First-principles data

When GeCSi₄ [C222₁] is calculated with r²SCAN, the formation energy is 0.10 eV/atom.

When ordered Sr₁.₅Ca₁.₅Hg₂ [Amm2] is calculated with PBE+D3 (remark: doubtful: it includes the strain energy of another functional's geometry), the formation energy is -0.41 eV/atom.